Simulation summary

YScO2Se (space group P3m1); r2SCAN; net moment: 0.0 μB/atom
BeSi2O5 (space group Pnma); r2SCAN; net moment: 0.0 μB/atom
SnHfO3 (space group R-3); r2SCAN; net moment: 0.0 μB/atom
VLiSe2 (space group P6_3/mmc); r2SCAN; net moment: 0.0 μB/atom
Ni15Sm6As10 (space group P6_3/m); r2SCAN+rVV10 (remark: 4f moments left out); net moment: 0.0 μB/atom
Zn2Pt3Te (space group I4/mmm); r2SCAN+rVV10; net moment: 0.0 μB/atom
ZnCdHg2SeS3 (space group Cm); r2SCAN+rVV10; net moment: 0.0 μB/atom
RaGeAs2 (space group P21/c); HSE06+D3; net moment: 0.0 μB/atom